formula & case & method & remark & result \\
\hline
α-cristobalite SiO₂(101) with a surface fluorine density of 4.9 nm⁻² & etch step (*O)2SiF2 + HF(g) + HF(g) → (*O)SiF3 + *OH + HF(g) (HF breaking the Si-O back bond, with a second HF as the proton's relay; once the site has reacted with 1 HF), simulation box with 1.63 nm² in-plane area & r2SCAN+rVV10 & - & length of the new Si-F bond in the product 1.58 Å; length of the new O-H bond in the product 0.96 Å \\
amorphous Si3N4 with 4.3 F and 4.3 NH per nm² & etch step (*N)2SiF2 + FNO(g) → (*N)SiF3 + *N(NO) (FNO breaking the Si-N back bond; once the site has reacted with 1 HF), at the Si that starts bonded to F at 1.58, F at 1.58, N at 1.72 and N at 1.74 Å, whose 1.72 Å bond breaks, 1.16 nm² cell & r2SCAN+rVV10 & its edge-sharing tetrahedra may be unusually reactive; one patch of a glass that a learned potential made; one site of one small amorphous model; the surface is metastable, as it has a lower form & length of the new Si-F bond in the product 1.58 Å; length of the new N-N bond in the product 1.39 Å \\
Si(110), with one H on each top Si atom & etch step (*Si)(*SiH)2SiF + HF(g) + HF(g) → (*SiH)2SiF2 + *SiH + HF(g) (HF breaking the Si-Si back bond, with a second HF as the proton's relay), 1.25 nm² cell & r2SCAN+rVV10 & - & length of the new Si-F bond in the product 1.60 Å; length of the new Si-H bond in the product 1.49 Å \\
OH/H-terminated Si₀.₅Ge₀.₅(100) (OH on Si and H on Ge in each dimer, alternating sides of the row) & etch step (*Ge)(*GeH)(*Si)Si(OH) + HF(g) + HF(g) → (*Ge)(*GeH)SiF(OH) + *SiH + HF(g) (HF breaking the Si-Si back bond, with a second HF as the proton's relay), initial d(Si–O) = 1.66 Å, d(Si–Si) = 2.36 Å, d(Si–Ge) = 2.40 and 2.47 Å at the reacting Si, 2.36 Å bond cleaved, 1.22 nm² supercell & r2SCAN+rVV10 & one random arrangement of the alloy & length of the new Si-F bond in the product 1.61 Å; length of the new Si-H bond in the product 1.49 Å \\